Relaxed structures from a DFT study of N on O's site near the interface of SiO2 on the polar faces of 4H-SiC

They can include metastable forms and reference structures, such as a clean host or a free molecule. Learned potentials proposed many of the starting structures, and made any amorphous part.

A periodic cell (C91H8NO62Si120, charge -1), relaxed in r2SCAN:
282
Lattice="11.0972 0 0 -0.4268 11.089 0 -0.8096 0.6209 25.9901" pbc="T T T"
C 4.052 4.63 0.497
C 4.928 1.63 0.64
C 3.164 7.625 0.621
C 7.955 1.039 0.732
C 0.965 5.3 0.723
C 6.149 6.859 0.692
C 8.266 9.027 0.689
C 10.844 0.112 0.753
C 1.88 2.381 0.756
C 10.008 3.049 0.777
C 7.027 3.888 0.771
C 9.176 6.066 0.814
C 0.177 8.288 0.798
C 5.3 9.814 0.777
C 2.311 10.559 0.754
Si 3.621 2.894 1.232
Si 2.748 5.851 1.168
Si 6.591 2.173 1.346
Si 5.731 5.126 1.289
Si 7.846 7.32 1.347
Si 4.872 8.083 1.33
Si 1.89 8.817 1.342
Si 7.028 10.319 1.27
Si 1.453 0.66 1.376
Si 0.6 3.577 1.381
Si 8.732 4.315 1.388
Si -0.231 6.584 1.433
Si 9.976 9.499 1.369
Si 4.029 11.04 1.36
Si 9.628 1.364 1.491
C 2.751 5.842 3.122
C 6.594 2.15 3.232
C 3.621 2.896 3.159
C 5.728 5.11 3.19
C 7.874 7.318 3.229
C 4.879 8.071 3.213
C 1.906 8.804 3.228
C 7.034 10.311 3.189
C 4.035 11.035 3.238
C 1.468 0.667 3.255
C 9.602 1.387 3.325
C 0.618 3.607 3.258
C 8.735 4.354 3.259
C -0.221 6.57 3.285
C 9.999 9.52 3.251
Si 5.311 3.386 3.845
Si 2.342 4.124 3.823
Si 4.451 6.34 3.827
Si 6.593 8.57 3.84
Si 6.172 0.428 3.865
Si 3.186 1.177 3.858
Si 0.211 1.893 3.921
Si 8.299 2.631 3.893
Si 10.445 4.842 3.893
Si 7.439 5.593 3.855
Si 1.498 7.071 3.853
Si 9.582 7.803 3.887
Si 3.609 9.306 3.868
Si 0.62 10.025 3.879
Si 8.727 10.75 3.9
C 5.319 3.382 5.745
C 2.349 4.125 5.733
C 7.448 5.594 5.744
C 4.463 6.344 5.73
C 1.5 7.073 5.747
C 6.598 8.565 5.737
C 6.176 0.417 5.756
C 3.19 1.173 5.76
C 0.206 1.895 5.793
C 8.301 2.63 5.771
C 10.447 4.847 5.769
C 9.591 7.806 5.766
C 3.617 9.304 5.761
C 0.63 10.029 5.77
C 8.73 10.754 5.778
Si 1.489 0.667 6.411
Si 9.584 1.394 6.394
Si 6.591 2.139 6.389
Si 3.62 2.893 6.396
Si 0.645 3.627 6.386
Si 8.732 4.359 6.384
Si 5.739 5.112 6.374
Si 2.771 5.845 6.388
Si -0.21 6.577 6.377
Si 7.873 7.325 6.371
Si 4.895 8.069 6.384
Si 1.917 8.799 6.396
Si 10.019 9.531 6.402
Si 7.022 10.277 6.41
Si 4.045 11.028 6.402
C -0.202 6.58 8.247
C 7.877 7.33 8.24
C 1.491 0.671 8.296
C 9.586 1.392 8.261
C 6.588 2.13 8.268
C 3.626 2.889 8.293
C 0.654 3.627 8.259
C 8.738 4.355 8.258
C 5.742 5.116 8.257
C 2.774 5.846 8.28
C 4.904 8.07 8.276
C 1.926 8.802 8.282
C 10.029 9.535 8.277
C 7.027 10.281 8.299
C 4.046 11.028 8.295
Si 9.173 6.111 8.847
Si 7.882 0.926 8.936
Si 1.921 2.403 8.934
Si 10.049 3.106 8.864
Si 7.001 3.855 8.868
Si 4.049 4.614 8.931
Si 1.068 5.346 8.915
Si 6.183 6.838 8.914
Si 3.208 7.571 8.931
Si 0.218 8.299 8.905
Si 8.318 9.04 8.914
Si 2.348 10.528 8.938
Si -0.654 11.266 8.917
Si 4.895 1.656 8.965
Si 5.317 9.793 8.95
C 10.063 3.09 10.721
C 6.991 3.839 10.723
C 9.177 6.109 10.693
C 7.882 0.931 10.836
C 1.921 2.413 10.835
C 4.057 4.619 10.832
C 1.076 5.338 10.813
C 6.192 6.841 10.808
C 3.224 7.575 10.828
C 0.228 8.286 10.783
C 8.333 9.033 10.791
C 2.348 10.536 10.826
C -0.658 11.273 10.8
C 4.89 1.663 10.897
C 5.315 9.805 10.855
Si 8.742 4.345 11.134
Si 1.477 0.68 11.422
Si 5.79 5.105 11.418
Si -0.233 6.552 11.397
Si 7.907 7.302 11.45
Si 1.927 8.803 11.43
Si 10.05 9.53 11.399
Si 7.051 10.268 11.442
Si 9.589 1.419 11.476
Si 6.609 2.145 11.525
Si 3.61 2.917 11.517
Si 0.616 3.622 11.463
Si 2.785 5.854 11.46
Si 4.937 8.078 11.508
Si 4.041 11.029 11.552
C 8.745 4.298 12.857
C 10.133 9.515 13.248
C 7.299 10.108 13.233
C 1.444 0.697 13.274
C 5.83 5.111 13.298
C -0.239 6.506 13.281
C 7.944 7.23 13.342
C 1.935 8.8 13.298
C 9.585 1.437 13.447
C 0.577 3.625 13.412
C 2.807 5.873 13.358
C 4.96 8.089 13.432
C 6.594 2.186 13.491
C 3.576 2.956 13.473
C 3.933 11.058 13.482
Si 7.673 5.434 13.83
Si 9.654 7.782 13.844
Si 8.358 2.855 13.939
Si 10.212 4.781 13.858
Si 4.572 6.345 13.929
Si 1.45 7.081 13.886
Si 0.678 10.037 13.888
Si 8.864 10.711 13.919
Si 3.088 1.202 13.974
Si 0.201 1.882 13.998
Si 5.338 3.468 13.991
Si 2.247 4.22 14.04
Si 6.712 8.586 14.108
Si 3.596 9.249 14.057
Si 5.897 0.634 14.422
N 6.427 10.374 14.416
C 8.759 4.397 15.178
H 1.283 7.155 15.328
O 9.75 7.905 15.476
O 0.727 10.226 15.536
O 8.902 10.438 15.548
O 2.897 1.131 15.617
O 5.466 3.69 15.63
O 4.746 6.219 15.57
O 0.369 1.659 15.666
O 1.971 4.502 15.658
O 7.216 8.329 15.712
O 3.337 8.98 15.676
Si 8.674 8.935 16.14
Si 1.494 0.575 16.234
H 8.757 4.456 16.264
Si 5.136 4.984 16.545
Si 5.999 0.88 16.845
H 10.259 1.722 17.013
Si 2.347 5.165 17.093
O 2.379 6.778 17.097
Si 3.04 8.261 17.11
O 7.312 1.81 17.191
O 3.83 4.627 17.435
O 5.857 10.454 17.459
O 4.774 1.542 17.721
O 6.214 5.363 17.682
O 8.99 8.959 17.709
O 1.598 0.438 17.838
O 4.481 8.165 17.826
O 9.874 1.557 17.887
O 2.035 9.119 18.048
Si 8.446 2.15 18.299
O 1.429 4.621 18.314
Si 5.57 9.187 18.432
O 8.561 3.769 18.52
O 8.878 6.482 18.667
Si 8.417 8.026 18.885
O 6.819 8.249 18.855
Si 1.451 10.338 18.931
Si 4.485 2.287 19.124
O 2.914 2.64 19.26
Si 5.803 5.116 19.268
O 5.403 3.563 19.417
Si 8.602 5.09 19.46
Si 1.807 3.735 19.629
O 8.044 1.422 19.703
H 4.764 6.021 19.75
O 0.056 10.032 19.678
O 4.98 9.766 19.815
O 2.521 10.657 20.13
O 0.455 3.02 20.163
O 7.15 5.302 20.153
O 4.889 1.272 20.309
O 9.03 8.562 20.277
O 9.72 4.882 20.607
Si 4.077 10.829 20.594
Si 10.051 9.695 20.807
O 2.363 4.668 20.867
Si 8.594 1.166 21.198
Si -0.597 3.617 21.252
O 9.188 10.991 21.255
O 9.44 2.479 21.66
O 1.02 6.719 21.764
O -0.281 9.051 22.091
O 7.306 0.94 22.175
Si 1.588 5.25 22.17
O 4.518 10.651 22.151
O 0.327 4.234 22.465
Si 0.164 7.664 22.762
Si 5.592 11.505 23.028
O 9.943 6.811 23.21
O 2.483 5.472 23.508
O 5.18 1.533 23.815
O 1.125 7.938 24.046
O 8.818 4.464 24.098
O 4.119 3.697 24.221
O 9.755 2.036 24.301
O 5.047 5.995 24.295
O 3.924 8.191 24.263
O 6.666 8.238 24.276
O 2.384 10.129 24.332
O 8.694 10.381 24.325
O 6.144 10.638 24.266
O -0.011 11.236 24.329
O 2.596 1.599 24.372
Si 9.578 5.88 24.471
Si 3.653 5.167 24.596
Si 4.064 2.199 24.744
Si 5.304 7.512 24.814
Si 2.43 8.572 24.763
Si 7.3 9.671 24.822
Si 1.487 11.326 24.903
Si 9.62 11.63 24.877
Si 8.789 3.122 25.039
O 7.436 2.139 25.32
O -0.102 5.667 25.281
O 8.538 6.764 25.356
H 0.99 3.014 25.651
H 6.248 4.495 25.667
H -0.648 8.861 25.693
H 4.461 10.448 25.675

A periodic cell (C91H8NO62Si120, net moment 1 μB), relaxed in r2SCAN:
282
Lattice="11.0972 0 0 -0.4268 11.089 0 -0.8096 0.6209 25.9901" pbc="T T T"
C 4.058 4.633 0.504
C 4.928 1.632 0.645
C 3.167 7.622 0.625
C 7.958 1.038 0.733
C 0.968 5.298 0.725
C 6.155 6.86 0.698
C 8.273 9.024 0.7
C 10.847 0.108 0.761
C 1.883 2.379 0.756
C 10.01 3.049 0.782
C 7.029 3.887 0.774
C 9.18 6.064 0.812
C 0.18 8.286 0.8
C 5.3 9.813 0.78
C 2.314 10.557 0.755
Si 3.622 2.896 1.232
Si 2.75 5.85 1.168
Si 6.592 2.172 1.345
Si 5.735 5.127 1.291
Si 7.85 7.318 1.349
Si 4.874 8.082 1.33
Si 1.892 8.815 1.339
Si 7.03 10.318 1.267
Si 1.456 0.658 1.376
Si 0.602 3.576 1.38
Si 8.734 4.314 1.387
Si -0.229 6.582 1.432
Si 9.98 9.496 1.374
Si 4.03 11.04 1.359
Si 9.63 1.362 1.491
C 2.747 5.84 3.124
C 6.591 2.148 3.233
C 3.616 2.895 3.16
C 5.725 5.109 3.193
C 7.872 7.316 3.232
C 4.875 8.069 3.215
C 1.902 8.802 3.229
C 7.031 10.309 3.188
C 4.031 11.033 3.239
C 1.465 0.665 3.257
C 9.599 1.385 3.327
C 0.616 3.606 3.259
C 8.732 4.353 3.26
C -0.225 6.569 3.286
C 9.997 9.518 3.256
Si 5.306 3.384 3.84
Si 2.337 4.123 3.819
Si 4.445 6.338 3.821
Si 1.494 7.069 3.849
Si 6.588 8.568 3.834
Si 6.168 0.426 3.858
Si 3.181 1.176 3.854
Si 0.207 1.893 3.918
Si 8.295 2.629 3.887
Si 10.442 4.841 3.889
Si 7.435 5.591 3.853
Si 9.579 7.801 3.886
Si 3.603 9.304 3.862
Si 0.616 10.023 3.878
Si 8.723 10.748 3.896
C 5.309 3.378 5.742
C 2.34 4.123 5.732
C 7.439 5.593 5.745
C 4.45 6.341 5.727
C 1.49 7.071 5.746
C 6.587 8.563 5.735
C 6.167 0.415 5.752
C 3.181 1.171 5.758
C 0.198 1.895 5.793
C 8.294 2.629 5.769
C 10.44 4.847 5.769
C 9.582 7.805 5.77
C 3.604 9.301 5.758
C 0.619 10.027 5.773
C 8.721 10.752 5.777
Si 1.478 0.667 6.403
Si 9.576 1.393 6.386
Si 6.583 2.136 6.377
Si 3.609 2.891 6.386
Si 0.636 3.627 6.382
Si 8.725 4.359 6.373
Si 5.726 5.109 6.361
Si 2.759 5.842 6.382
Si -0.219 6.576 6.373
Si 7.861 7.325 6.364
Si 4.881 8.064 6.371
Si 1.904 8.796 6.39
Si 10.008 9.53 6.399
Si 7.012 10.275 6.395
Si 4.034 11.024 6.389
C 5.723 5.112 8.246
C 7.859 7.331 8.241
C 1.476 0.67 8.293
C 9.574 1.391 8.26
C 6.579 2.128 8.26
C 3.61 2.886 8.286
C 0.641 3.628 8.261
C 8.728 4.357 8.251
C 2.756 5.842 8.282
C -0.215 6.582 8.25
C 4.883 8.063 8.268
C 1.904 8.796 8.281
C 10.009 9.535 8.284
C 7.011 10.279 8.288
C 4.031 11.021 8.287
Si 6.99 3.859 8.841
Si 9.16 6.114 8.833
Si 7.871 0.919 8.917
Si 4.88 1.653 8.939
Si 1.907 2.401 8.928
Si 10.036 3.107 8.856
Si 4.03 4.609 8.922
Si 1.05 5.347 8.916
Si 6.161 6.831 8.894
Si 3.185 7.566 8.921
Si 0.195 8.301 8.907
Si 8.294 9.045 8.906
Si 5.305 9.784 8.924
Si 2.327 10.523 8.918
Si -0.667 11.266 8.912
C 10.047 3.096 10.719
C 6.982 3.851 10.693
C 9.159 6.12 10.683
C 7.875 0.923 10.828
C 1.903 2.41 10.836
C 4.034 4.611 10.83
C 1.048 5.344 10.828
C 6.162 6.831 10.793
C 3.189 7.569 10.829
C 0.19 8.296 10.799
C 8.294 9.044 10.801
C 5.305 9.785 10.829
C 2.321 10.524 10.807
C -0.672 11.274 10.806
C 4.877 1.653 10.868
Si 8.729 4.355 11.114
Si 1.467 0.676 11.418
Si 5.768 5.094 11.4
Si -0.261 6.562 11.41
Si 7.879 7.299 11.4
Si 1.893 8.8 11.431
Si 10.01 9.543 11.408
Si 7.019 10.278 11.439
Si 9.583 1.426 11.462
Si 6.603 2.167 11.454
Si 3.597 2.903 11.506
Si 0.6 3.623 11.466
Si 2.761 5.845 11.466
Si 4.897 8.061 11.475
Si 4.016 11.002 11.476
C 8.735 4.339 12.839
C 1.469 0.678 13.276
C 5.811 5.08 13.282
C -0.288 6.534 13.314
C 7.898 7.27 13.299
C 1.874 8.797 13.306
C 10.013 9.558 13.28
C 7.029 10.267 13.325
C 9.579 1.452 13.445
C 6.617 2.177 13.384
C 0.561 3.626 13.423
C 2.78 5.86 13.373
C 4.915 8.056 13.421
C 3.999 10.983 13.395
C 3.578 2.922 13.47
Si 7.632 5.437 13.814
Si 8.349 2.878 13.895
Si 10.191 4.793 13.868
Si 4.55 6.297 13.941
Si 1.418 7.074 13.914
Si 9.593 7.815 13.866
Si 0.615 10.045 13.9
Si 8.726 10.776 13.946
Si 6.168 0.417 13.954
Si 3.155 1.151 13.968
Si 0.221 1.875 14.007
Si 5.345 3.408 13.971
Si 6.656 8.524 13.982
Si 2.243 4.197 14.057
Si 3.553 9.218 14.052
C 8.713 4.405 15.164
H 1.259 7.142 15.362
O 9.541 7.951 15.498
O 0.666 10.216 15.548
O 2.961 1.025 15.602
O 5.506 3.61 15.605
O 4.788 6.151 15.572
O 6.988 8.549 15.614
O 8.716 10.517 15.58
N 5.577 11.303 15.62
O 0.433 1.663 15.669
O 1.99 4.484 15.676
O 3.299 8.925 15.661
Si 1.534 0.546 16.237
Si 8.479 9.001 16.151
H 8.693 4.444 16.25
Si 5.182 4.896 16.535
H 10.391 1.75 17.101
Si 2.4 5.126 17.117
O 2.459 6.742 17.128
Si 3.085 8.245 17.131
Si 6.207 0.711 17.221
O 7.425 1.774 17.337
O 3.876 4.546 17.424
O 6.271 5.259 17.669
O 8.73 8.948 17.721
O 4.858 1.431 17.779
O 4.558 8.209 17.785
O 1.228 11.503 17.837
O 10 1.516 17.954
O 6.127 10.427 18.033
O 2.094 9.102 18.086
O 1.498 4.57 18.342
Si 8.596 2.147 18.391
O 8.724 3.769 18.517
O 8.943 6.473 18.711
Si 5.576 9.053 18.701
Si 8.379 7.976 18.962
Si 1.473 10.323 18.953
O 6.768 8.037 19.097
Si 4.541 2.197 19.178
O 2.981 2.587 19.313
Si 5.876 5.019 19.265
O 5.478 3.464 19.436
Si 8.696 5.066 19.491
O 0.051 10.016 19.646
Si 1.873 3.696 19.671
H 4.825 5.917 19.734
O 8.153 1.461 19.79
O 4.801 9.496 20.036
O 7.222 5.21 20.145
O 0.516 2.992 20.211
O 2.485 10.669 20.193
O 4.965 1.135 20.314
O 9.047 8.58 20.29
O 9.792 4.862 20.653
Si 4.038 10.742 20.703
Si 10.086 9.693 20.821
O 2.425 4.65 20.89
Si 8.661 1.165 21.288
Si -0.526 3.599 21.309
O 9.246 10.986 21.314
O 9.514 2.472 21.746
O 1.046 6.702 21.756
O -0.228 9.035 22.079
O 7.342 0.924 22.218
Si 1.643 5.252 22.184
O 4.504 10.661 22.254
O 0.401 4.223 22.508
Si 0.19 7.643 22.759
Si 5.616 11.521 23.08
O 9.96 6.802 23.203
O 2.525 5.519 23.515
O 5.221 1.577 23.839
O 8.83 4.462 24.098
O 1.137 7.917 24.051
O 4.097 3.701 24.222
O 9.767 2.034 24.321
O 5.078 5.988 24.312
O 3.933 8.179 24.268
O 6.674 8.247 24.277
O 2.385 10.114 24.334
O 8.706 10.376 24.332
O 6.157 10.655 24.32
O -0.003 11.235 24.332
O 2.618 1.581 24.365
Si 9.587 5.879 24.47
Si 3.674 5.178 24.609
Si 4.07 2.206 24.752
Si 5.319 7.512 24.82
Si 2.438 8.559 24.767
Si 7.314 9.669 24.838
Si 1.496 11.317 24.903
Si 9.63 11.625 24.887
Si 8.797 3.123 25.045
O 7.445 2.141 25.324
O -0.097 5.665 25.284
O 8.544 6.765 25.353
H 0.991 3.011 25.65
H 6.252 4.495 25.67
H -0.65 8.86 25.694
H 4.457 10.444 25.678

A periodic cell (C91H8NO62Si120, net moment 1 μB), relaxed in r2SCAN:
282
Lattice="11.0972 0 0 -0.4268 11.089 0 -0.8096 0.6209 25.9901" pbc="T T T"
C 4.055 4.628 0.499
C 4.93 1.629 0.642
C 3.168 7.623 0.622
C 7.958 1.037 0.733
C 0.968 5.298 0.724
C 6.153 6.857 0.694
C 8.27 9.025 0.69
C 10.848 0.11 0.754
C 1.884 2.378 0.758
C 10.011 3.047 0.778
C 7.031 3.886 0.773
C 9.18 6.063 0.816
C 0.181 8.286 0.8
C 5.303 9.812 0.779
C 2.315 10.557 0.756
Si 3.624 2.893 1.232
Si 2.752 5.849 1.166
Si 6.594 2.171 1.344
Si 5.735 5.124 1.288
Si 7.85 7.318 1.346
Si 4.876 8.081 1.329
Si 1.894 8.815 1.341
Si 7.032 10.317 1.269
Si 1.457 0.658 1.376
Si 0.604 3.575 1.38
Si 8.736 4.313 1.387
Si -0.227 6.582 1.433
Si 9.98 9.497 1.368
Si 4.033 11.039 1.359
Si 9.632 1.361 1.49
C 2.755 5.84 3.124
C 6.597 2.147 3.234
C 3.624 2.894 3.162
C 5.731 5.107 3.192
C 7.878 7.316 3.231
C 4.882 8.069 3.215
C 1.91 8.802 3.23
C 7.037 10.308 3.191
C 4.039 11.032 3.24
C 1.472 0.665 3.258
C 9.605 1.384 3.327
C 0.622 3.605 3.26
C 8.739 4.351 3.261
C -0.217 6.568 3.287
C 10.003 9.518 3.253
Si 5.314 3.384 3.843
Si 2.346 4.122 3.82
Si 4.454 6.338 3.824
Si 6.596 8.568 3.837
Si 6.176 0.425 3.862
Si 3.189 1.174 3.857
Si 0.215 1.891 3.919
Si 8.302 2.628 3.89
Si 10.449 4.84 3.891
Si 7.442 5.59 3.852
Si 1.502 7.069 3.851
Si 9.586 7.801 3.885
Si 3.612 9.304 3.866
Si 0.624 10.023 3.878
Si 8.73 10.747 3.897
C 5.323 3.379 5.747
C 2.353 4.122 5.735
C 7.452 5.592 5.746
C 4.466 6.342 5.733
C 1.504 7.071 5.749
C 6.601 8.563 5.74
C 6.18 0.414 5.759
C 3.195 1.17 5.763
C 0.21 1.892 5.796
C 8.305 2.627 5.772
C 10.451 4.845 5.771
C 9.595 7.804 5.768
C 3.62 9.302 5.764
C 0.633 10.026 5.773
C 8.733 10.751 5.78
Si 1.493 0.664 6.408
Si 9.588 1.391 6.39
Si 6.595 2.136 6.385
Si 3.624 2.89 6.392
Si 0.65 3.624 6.382
Si 8.736 4.356 6.378
Si 5.742 5.109 6.369
Si 2.775 5.842 6.384
Si -0.206 6.574 6.372
Si 7.877 7.322 6.365
Si 4.898 8.067 6.38
Si 1.921 8.797 6.394
Si 10.023 9.528 6.398
Si 7.026 10.275 6.404
Si 4.048 11.025 6.399
C -0.197 6.578 8.248
C 7.88 7.327 8.241
C 1.496 0.668 8.301
C 9.59 1.389 8.264
C 6.592 2.127 8.272
C 3.63 2.886 8.296
C 0.658 3.625 8.26
C 8.742 4.352 8.258
C 5.744 5.112 8.257
C 2.777 5.843 8.283
C 4.907 8.069 8.28
C 1.928 8.801 8.286
C 10.032 9.532 8.281
C 7.032 10.279 8.303
C 4.052 11.024 8.303
Si 9.178 6.107 8.838
Si 7.886 0.923 8.929
Si 1.925 2.401 8.931
Si 10.054 3.104 8.857
Si 7.005 3.854 8.862
Si 4.051 4.611 8.927
Si 1.071 5.344 8.91
Si 6.185 6.834 8.904
Si 3.209 7.568 8.926
Si 0.221 8.297 8.902
Si 8.322 9.036 8.905
Si 5.324 9.791 8.947
Si 2.353 10.526 8.937
Si -0.649 11.264 8.912
Si 4.899 1.654 8.962
C 10.068 3.088 10.718
C 6.994 3.838 10.721
C 9.183 6.103 10.687
C 7.887 0.929 10.846
C 1.923 2.411 10.837
C 4.057 4.616 10.834
C 1.076 5.336 10.815
C 6.193 6.835 10.802
C 3.223 7.573 10.83
C 0.229 8.286 10.788
C 8.336 9.026 10.795
C 2.358 10.534 10.837
C -0.652 11.27 10.802
C 4.894 1.661 10.904
C 5.33 9.801 10.871
Si 8.746 4.34 11.126
Si 1.483 0.679 11.419
Si 5.788 5.101 11.409
Si -0.23 6.55 11.395
Si 7.911 7.283 11.423
Si 1.929 8.801 11.432
Si 10.054 9.529 11.391
Si 7.071 10.267 11.418
Si 9.599 1.421 11.464
Si 6.609 2.152 11.518
Si 3.61 2.915 11.516
Si 0.618 3.62 11.459
Si 2.783 5.85 11.458
Si 4.932 8.066 11.494
Si 4.051 11.028 11.552
C 8.752 4.293 12.851
C 1.447 0.692 13.276
C 5.826 5.116 13.292
C -0.244 6.508 13.287
C 7.953 7.194 13.319
C 1.925 8.802 13.304
C 10.103 9.518 13.251
C 7.257 10.065 13.259
C 9.58 1.435 13.441
C 0.573 3.622 13.411
C 2.798 5.869 13.36
C 4.952 8.071 13.424
C 6.597 2.217 13.49
C 3.574 2.954 13.481
C 3.947 11.052 13.509
Si 7.67 5.409 13.824
Si 9.648 7.776 13.846
Si 8.364 2.864 13.94
Si 10.213 4.78 13.859
Si 4.557 6.332 13.93
Si 1.446 7.078 13.894
Si 0.668 10.04 13.896
Si 8.867 10.731 13.919
Si 3.085 1.204 13.989
Si 0.205 1.883 14.001
Si 5.329 3.49 13.993
Si 2.24 4.218 14.048
Si 6.725 8.462 14.034
Si 3.589 9.238 14.072
N 6.319 10.39 14.26
Si 5.879 0.739 14.448
C 8.759 4.396 15.178
H 1.274 7.157 15.335
O 9.697 7.929 15.475
O 0.694 10.23 15.542
O 8.801 10.475 15.544
O 2.893 1.118 15.628
O 5.467 3.696 15.631
O 4.746 6.22 15.567
O 0.369 1.664 15.665
O 1.96 4.503 15.661
O 7.156 8.391 15.655
O 3.328 8.974 15.682
Si 8.62 8.957 16.134
Si 1.484 0.575 16.248
H 8.75 4.454 16.263
Si 5.131 4.988 16.553
Si 6.027 0.885 16.894
H 10.283 1.773 17.036
Si 2.336 5.164 17.101
O 2.372 6.777 17.097
Si 3.027 8.261 17.124
O 7.335 1.813 17.2
O 3.822 4.626 17.431
O 5.875 10.441 17.437
O 4.785 1.534 17.732
O 6.211 5.375 17.681
O 8.927 8.979 17.697
O 1.592 0.44 17.847
O 4.47 8.172 17.831
O 9.888 1.567 17.895
O 2.021 9.124 18.049
Si 8.466 2.166 18.319
O 1.418 4.622 18.316
Si 5.561 9.188 18.44
O 8.57 3.786 18.515
O 8.878 6.497 18.665
Si 8.4 8.034 18.894
O 6.798 8.239 18.861
Si 1.443 10.34 18.944
Si 4.481 2.296 19.134
O 2.911 2.65 19.244
Si 5.809 5.123 19.272
O 5.413 3.566 19.401
Si 8.612 5.104 19.464
Si 1.802 3.739 19.636
O 8.05 1.432 19.71
O 0.044 10.034 19.679
H 4.764 6.02 19.754
O 4.978 9.803 19.802
O 2.515 10.659 20.136
O 0.453 3.02 20.169
O 7.157 5.309 20.151
O 4.872 1.288 20.323
O 9.015 8.584 20.272
O 9.732 4.893 20.604
Si 4.068 10.842 20.608
Si 10.045 9.704 20.818
O 2.365 4.671 20.866
Si 8.594 1.177 21.213
Si -0.594 3.626 21.261
O 9.191 11.005 21.265
O 9.434 2.495 21.665
O 1.023 6.723 21.763
O -0.287 9.049 22.09
O 7.302 0.944 22.176
Si 1.594 5.257 22.173
O 4.521 10.65 22.154
O 0.333 4.24 22.468
Si 0.165 7.663 22.765
Si 5.594 11.505 23.037
O 9.946 6.808 23.211
O 2.491 5.479 23.507
O 5.181 1.532 23.82
O 1.127 7.94 24.047
O 8.823 4.461 24.098
O 4.117 3.696 24.22
O 9.757 2.032 24.3
O 5.053 5.991 24.297
O 3.928 8.188 24.263
O 6.671 8.235 24.276
O 2.391 10.128 24.333
O 8.698 10.377 24.325
O 6.148 10.635 24.269
O -0.008 11.231 24.33
O 2.596 1.599 24.373
Si 9.582 5.877 24.473
Si 3.659 5.167 24.596
Si 4.062 2.199 24.746
Si 5.309 7.509 24.814
Si 2.435 8.571 24.763
Si 7.305 9.667 24.823
Si 1.49 11.323 24.903
Si 9.624 11.626 24.877
Si 8.793 3.119 25.039
O 7.44 2.135 25.321
O -0.098 5.665 25.282
O 8.542 6.762 25.358
H 0.994 3.011 25.653
H 6.252 4.493 25.668
H -0.644 8.858 25.694
H 4.464 10.446 25.676
